Simulation summary

At the r2SCAN + one-dimensional multiphonon theory with HSE06 coupling level, a Rh_Hf center in monoclinic hafnium dioxide (space group P21/c, #14) (total magnetic moment 1 μB for q = -4 and 0 μB for q = -5) (remark: one charge is never the lowest (negative U); the repulsion is overstated; such values missed their lab check badly, and real capture can be far faster) shows a direct multiphonon electron capture cross-section at 300 K, charge state -4 of 2e-24 cm².
At the r2SCAN + one-dimensional multiphonon theory with HSE06 coupling level, a Na_i center in alpha-quartz silicon(IV) oxide (space group P3221, #154) (net spin moment: 1 μB for charge 0, 0 μB for charge -1, metastable defect configuration for charge -1) (remark: one charge is never the lowest (negative U); one vibration describes it poorly; other routes probably dominate; such values missed their lab check badly, and real capture can be far faster) shows a hole capture cross-section σp at 300 K via direct multiphonon emission, defect charge q = -1 before capture of 1.2e-20 cm².